Simulation summary

compound & symmetry & system & functional & remark & result & expt. \\
\hline
indium (In) & I-43d & -3% biaxial strain in the (001) plane & DFT-LDA & - & mean density of states in a window of roughly ±0.2 eV centred on E$_{F}$ 0.512 states/eV per atom; average in-plane stress (σ$_{xx}$ + σ$_{yy}$)/2 (tensile > 0) -1.024 GPa & - \\
HfZrC2 & P4/mmm & +1% uniaxial strain along [001], other dimensions held & DFT-LDA & - & mean density of states in a window of roughly ±0.2 eV centred on E$_{F}$ 0.147 states/eV per atom & - \\
Pb$_{3}$Si$_{5}$ & Cm & - & DFT (PBE) & - & mean density of states in a window of roughly ±0.2 eV centred on E$_{F}$ 0.329 states/eV per atom & - \\
CrMnO$_{4}$ & Cmmm & at 15 GPa & DFT-LDA & - & mean density of states in a window of roughly ±0.2 eV centred on E$_{F}$ 0.479 states/eV per atom; spin polarisation near the Fermi level -50.71 %; maximum local spin moment 2.098 Bohr magnetons & - \\
AgCuAl$_{6}$ & P-6m2 & at 2.5 GPa & r2SCAN meta-GGA & - & mean density of states in a window of roughly ±0.2 eV centred on E$_{F}$ 0.399 states/eV per atom & - \\
TaMo$_{7}$ & P2/m & - & DFT (PBEsol) & - & mean density of states in a window of roughly ±0.2 eV centred on E$_{F}$ 0.563 states/eV per atom & - \\
Ge2SbGaTe5 & P3m1 & -1.5% biaxial strain in the (0001) plane & DFT (PBEsol) & - & mean density of states in a window of roughly ±0.2 eV centred on E$_{F}$ 0.328 states/eV per atom & - \\
WNbC$_{2}$ & R-3m & on the lattice of TaNbC2 & DFT (PBE) & - & mean density of states in a window of roughly ±0.2 eV centred on E$_{F}$ 0.458 states/eV per atom & - \\
LaGa6 & Pm-3m & - & r2SCAN meta-GGA & doubtful: the average over energy may be far from the value at the Fermi level itself, and can even change the other way & mean density of states in a window of roughly ±0.2 eV centred on E$_{F}$ 1.647 states/eV per atom & - \\
IrPt$_{2}$Ni$_{2}$Si$_{4}$ & P3m1 & - & rSCAN & - & mean density of states in a window of roughly ±0.2 eV centred on E$_{F}$ 0.405 states/eV per atom & - \\
TiNb2TaSi4 & Pmm2 & - & DFT (PBE) & - & mean density of states in a window of roughly ±0.2 eV centred on E$_{F}$ 0.460 states/eV per atom & - \\
purple plague (AuAl$_{2}$) & Fm-3m & - & DFT (PBEsol) & - & mean density of states in a window of roughly ±0.2 eV centred on E$_{F}$ 0.305 states/eV per atom; avg. Fermi velocity v$_{F}$ 10.90 10⁵ m/s & - \\
Cu3Au-type Pd$_{3}$Sn & - & on the lattice of Pd3Ga & WC & doubtful & mean density of states in a window of roughly ±0.2 eV centred on E$_{F}$ 0.212 states/eV per atom & - \\
Hf3TiC4 & Cmmm & - & DFT (PBEsol) & - & mean density of states in a window of roughly ±0.2 eV centred on E$_{F}$ 0.148 states/eV per atom & - \\
Pt2Si & I4/mmm & - & DFT-LDA & - & mean density of states in a window of roughly ±0.2 eV centred on E$_{F}$ 0.243 states/eV per atom; avg. Fermi velocity v$_{F}$ 10.66 10⁵ m/s & - \\
PrTiO$_{3}$ & R-3c & +2% biaxial strain in the (0001) plane, other dimensions held & DFT (PBE) & - & mean density of states in a window of roughly ±0.2 eV centred on E$_{F}$ 1.248 states/eV per atom; spin polarisation near the Fermi level 72.71 %; maximum local spin moment 2.187 Bohr magnetons; strain energy 11.87 meV atom⁻¹; average in-plane stress (σ$_{xx}$ + σ$_{yy}$)/2 (tensile > 0) 7.783 GPa & unstrained PrTiO3 (phase not stated): ordered moment = 1.35 μB (for Pr, 7 K, neutron diffraction) \\
Ni$_{3}$Cu$_{5}$ & P2/m & +1.5% biaxial strain in the (010) plane & revPBE & doubtful & mean density of states in a window of roughly ±0.2 eV centred on E$_{F}$ 0.923 states/eV per atom & - \\
Si$_{5}$Ge$_{3}$Sn$_{2}$ & R3m & at 0.5 GPa & DFT-LDA & - & mean density of states in a window of roughly ±0.2 eV centred on E$_{F}$ 0.145 states/eV per atom & - \\
NbMoRu6 & P4/mmm & - & r2SCAN meta-GGA & - & mean density of states in a window of roughly ±0.2 eV centred on E$_{F}$ 0.989 states/eV per atom & - \\
HfVN$_{2}$ & P-6m2 & on the lattice of HfTiN2 & DFT (PBE) & - & mean density of states in a window of roughly ±0.2 eV centred on E$_{F}$ 0.647 states/eV per atom; avg. Fermi velocity v$_{F}$ 2.839 10⁵ m/s & - \\
N2OCl & R-3m & - & rev-vdW-DF2 & - & mean density of states in a window of roughly ±0.2 eV centred on E$_{F}$ 0.597 states/eV per atom & - \\
SrAl2SnO6 & P4/mmm & - & DFT (PBEsol) & - & mean density of states in a window of roughly ±0.2 eV centred on E$_{F}$ 0.234 states/eV per atom & - \\
PbFe$_{2}$ZrO$_{6}$ & P4/mmm & at 6 GPa & DFT (PBEsol) & - & mean density of states in a window of roughly ±0.2 eV centred on E$_{F}$ 0.545 states/eV per atom; maximum local spin moment 1.634 Bohr magnetons & - \\
HfTiSe$_{4}$ & P-3m1 & +3% uniaxial strain along [11-20] & DFT-LDA & - & mean density of states in a window of roughly ±0.2 eV centred on E$_{F}$ 0.222 states/eV per atom & - \\
WReS3Te & P3m1 & - & r2SCAN+rVV10 & - & mean density of states in a window of roughly ±0.2 eV centred on E$_{F}$ 0.295 states/eV per atom; spin polarisation near the Fermi level 54.92 %; maximum local spin moment 0.697 Bohr magnetons & - \\
BiAlN2 & P4/mmm & - & DFT (PBE) & - & mean density of states in a window of roughly ±0.2 eV centred on E$_{F}$ 0.198 states/eV per atom & - \\
B31 nickel monosilicide & - & -1.5% biaxial strain in the (100) plane & DFT (PBE) & - & mean density of states in a window of roughly ±0.2 eV centred on E$_{F}$ 0.289 states/eV per atom; strain energy 5.111 meV atom⁻¹; average in-plane stress (σ$_{xx}$ + σ$_{yy}$)/2 (tensile > 0) -4.389 GPa & - \\
LiTi$_{3}$S$_{6}$ & P-3m1 & on the lattice of LiMo3S6 & DFT-LDA & - & mean density of states in a window of roughly ±0.2 eV centred on E$_{F}$ 0.325 states/eV per atom & - \\
ScYAl$_{2}$As$_{4}$ & I4/mmm & - & DFT (PBE) & - & mean density of states in a window of roughly ±0.2 eV centred on E$_{F}$ 0.261 states/eV per atom & - \\
GeSnTe$_{4}$ & - & isolated sheet & r2SCAN meta-GGA & doubtful & mean density of states in a window of roughly ±0.2 eV centred on E$_{F}$ 0.499 states/eV per atom & - \\
Cu$_{5}$AuSn$_{2}$ & Amm2 & - & DFT-LDA & - & mean density of states in a window of roughly ±0.2 eV centred on E$_{F}$ 0.247 states/eV per atom & - \\
HfLiTeSe & R3m & at 8 GPa & DFT (PBEsol) & - & mean density of states in a window of roughly ±0.2 eV centred on E$_{F}$ 0.376 states/eV per atom; avg. Fermi velocity v$_{F}$ 5.555 10⁵ m/s & - \\